We ran DFT (PBEsol) on Sc2NiAg in P4/mmm and found that its near-Fermi-level density of states (DOS, window half-width ≈ 0.4 eV) is 0.786 states/eV per atom. We ran BLYP on vanadium-site Ti (5-fold site) in Ba2V2O7 in P-1 (1 in 8) and found that its calculated occupied-unoccupied gap is 0.429 eV. We ran DFT (LDA) on a neutral vacancy on the Ir sublattice in SrHfIr2Al in I-4m2 (25-atom cell) and found that its near-Fermi-level density of states (DOS, window half-width ≈ 0.4 eV) is 0.557 states/eV per atom. We ran DFT (LDA) on CaMg4Sn3 in P4/mmm and found that its near-Fermi-level density of states (DOS, window half-width ≈ 0.4 eV) is 0.254 states/eV per atom. When Cs2MgSnS4 in I-42m is calculated with DFT (PBEsol), the arithmetic mean of the Voigt and Reuss shear moduli is 12.57 GPa, the VRH-averaged elastic modulus E is 32.09 GPa, the c11 is 43.02 GPa, the c12 is 9.22 GPa, the c13 is 7.21 GPa and the c33 is 92.98 GPa. When a (100)-oriented surface of Cs2Tl3Cl5 in C2/m (6.7 Å film) is calculated with HISS, the calculated band-gap energy is 4.5 eV. When the (110) surface of Fe2NiGa in F-43m (6.0 Å film) is calculated with DFT (PBEsol), the near-Fermi-level density of states (DOS, window half-width ≈ 0.2 eV) is 0.845 states/eV per atom and the maximum local spin moment is 2.742 Bohr magnetons. When Na substituting for Ca in CaHf3N4 in P63/mmc (1 in 6) is calculated with DFT (r2SCAN), the cell length a is 3.226 Å, the c lattice constant is 21.73 Å, the ⟨dNN⟩ (dopant site, 6-fold coordination) is 2.519 Å and the change in average atomic volume is -0.019 %. When a (110)-oriented surface of Ti2TaGe in P4/mmm (11.7 Å film) is calculated with hybrid DFT (HSE06), the calculated band-gap energy is 0.0 eV. When Si-site Au in beta-Y2Si2O7 (1 in 6) is calculated with DFT (PBEsol), the total spin moment ms of the cell is 1 Bohr magnetons and the maximum local spin moment is 0.394 Bohr magnetons. We ran DFT (PBEsol) on a neutral Cl vacancy in Li2ClBr in P-4m2 (32-atom cell) and found that its calculated largest eigenvalue gap in the neighborhood of the Fermi level is 3.413 eV and its calculated occupied-unoccupied gap is 0.779 eV. When SrAg3Ga2 in C2/m is calculated with mTASK, the calculated band-gap energy is 0.0 eV. When Ti2NbSb in P4/mmm is calculated with r²SCAN+SOC, the formation enthalpy is -0.4 eV/atom. When Nb5Te4 in I4/m is calculated with optB88-vdW, the near-Fermi-level density of states (DOS, window half-width ≈ 0.4 eV) is 0.649 states/eV per atom. When a (010)-oriented surface of MnFe3Co2 in Cmmm (11.9 Å film) is calculated with DFT (PBEsol), the magnetic moment is 2.1 Bohr magnetons per atom. When a (110)-oriented surface of Y4PtIn3 in P4/mmm (5.0 Å film) is calculated with DFT (r2SCAN), the near-Fermi-level density of states (DOS, window half-width ≈ 0.2 eV) is 0.836 states/eV per atom. When a (100)-oriented surface of BaCrS2 in P4/nmm (4.5 Å film) is calculated with HISS, the maximum local spin moment is 3.484 Bohr magnetons. We ran DFT (r2SCAN) on MgPdO3 in R-3 and found that its effective mass of electrons is 1.90 mₑ. When the (010) surface of SrCaGa2 in Amm2 (8.2 Å film) is calculated with hybrid DFT (HSE06), the near-Fermi-level density of states (DOS, window half-width ≈ 0.2 eV) is 0.448 states/eV per atom. We ran DFT (PBEsol) on MnAg6Pt2 in Immm and found that its formation enthalpy is 0.0 eV/atom. When a (010)-oriented surface of Cd4SSe3 in C2/m (9.8 Å film) is calculated with DFT (r2SCAN), the near-Fermi-level density of states (DOS, window half-width ≈ 0.2 eV) is 0.135 states/eV per atom. We ran HISS on the (010) surface of Cs2K2OsO4 in C2/m (6.4 Å film) and found that its maximum local spin moment is 0.983 Bohr magnetons. We ran r²SCAN+D3(BJ)-ATM on P-site O in In5P2AsSb2 in Cm (1 in 6) and found that its energy of substitution is -0.7 eV. We ran WC on a (110)-oriented surface of Al2CS in I-42d (10.6 Å film) (remark: doubtful: it includes the strain energy of another functional's geometry) and found that its E_surf is 1.6 J/m^2. We ran hybrid DFT (HSE06) on a neutral vacancy on the La sublattice (next to 3 Au and 10 Zn) in La2PtAuZn4 in Amm2 (32-atom cell, from the pure elements) (remark: doubtful: it includes the strain energy of another functional's geometry) and found that its defect formation energy is 2.6 eV. When Ca2Ru2O7 in I41/amd is calculated with hybrid DFT (HSE06), the near-Fermi-level density of states (DOS, window half-width ≈ 0.4 eV) is 0.427 states/eV per atom. We ran DFT (PBEsol) on CoAu3Cu2Sn6 in C2/m and found that its elastic Debye temperature θD is 231.2 K. We ran DFT (PBEsol) on Y2GaSi2 in Immm and found that its bulk modulus is 90 GPa. We ran PET-OMAD-S (machine-learned potential) on Sr5AgZn4 in P4/mmm and found that its formation enthalpy is -0.2 eV/atom. We ran HSE12s on a thin film exposing the (0001) face of Mg3YCu3 (about 9 Å thick (on the ordered crystal's own axes), with Zn for the outermost Mg) and found that its calculated band-gap energy is 0.0 eV. We ran v2-sregTM on a (010)-oriented surface of ZrNb2C3 in Immm (4.5 Å film) and found that its near-Fermi-level density of states (DOS, window half-width ≈ 0.2 eV) is 0.411 states/eV per atom. We ran DFT (r2SCAN) on the (10-10) surface of CaAu2In in P63/mmc (12.2 Å film) and found that its near-Fermi-level density of states (DOS, window half-width ≈ 0.2 eV) is 0.474 states/eV per atom.